Task: estimate the r²SCAN result for a pair of substitutional F and S atoms on the Cu sublattice of Cu [Fm-3m] (cell with 108 lattice sites, actual separation 3.02 Å, nominal site separation 3.57 Å, 4 mutual host neighbours) (remark: this method missed its lab check on indium's pairs in Cu and Ag).
Answer: binding energy (positive for attraction) 0.311 eV